r²SCAN+rVV10 run on α-quartz SiO2(10-10) with 7.6 vicinal silanols per nm², band of the O-H stretch of hydrogen-bonded OH bonded to Si (5 modes per cell), 1.3 nm² cell finished: mean length of the stretching bonds = 0.981 Å, Cartesian force constant between the bond's two atoms (along the bond) = 40.4 eV/Å², hydrogen-bond length from H to O = 1.74 Å
r²SCAN+rVV10 run on clean m-HfO2(-111), Cl atom (bonded to O of the surface) of reacted Cl2 (split into Cl (on O) and Cl (on Hf)), adsorbed at a surface density of 0.76 × 10¹⁴ per cm² (remark: other products may be lower) finished: bond length Cl-O (to the surface) = 1.68 Å, height above the adsorbate-free surface's top heavy atom = 1.2 Å
r²SCAN with a full core hole run on amorphous InGaZnO4 (cooled at 3 K/ps), O atom (neighbours Ga at 1.94 Å (which has 5 O), Ga at 1.99 Å (5 O), In at 2.24 Å (5 O), In at 2.30 Å (6 O); 1.74 Å from the defect) at an O vacancy (charge +2; the missing O was bonded to 3 Ga; nearest metals Ga at 1.7 Å, Ga at 2.1 Å, Ga at 2.7 Å, Ga at 2.7 Å and In at 3.3 Å) (remark: such values missed their lab check; a learned potential made the glass; includes a lasting rearrangement of the glass) finished: shift of the onset of the O K-edge absorption (relative to the same atom without the defect) = 0.25 eV, shift of the centroid of the O K-edge absorption (relative to the same atom without the defect) = 0.14 eV
B2GP-PLYP-D3(BJ)//ωB97X-D3(BJ) run on SnH⁻ formation by electron attachment to gas-phase SnHI with loss of a neutral iodine atom (remark: not checked against measurements) finished: thermochemical threshold energy at 0 K = 1.67 eV